alpha-manganous sulfate | DFT (PBEsol) | mean electron effective mass: 1.74 m_e
Pb2HfZrO6 (space group P4/mmm) | DFT (PBE) | calculated smallest direct gap: 2.427 eV